Crystal & Symmetry & Functional & Computed E$_g$ (direct) [eV] \\
\hline
NaK$_2$RbCl$_4$ & Cmcm & r²SCAN+rVV10 & 5.36 \\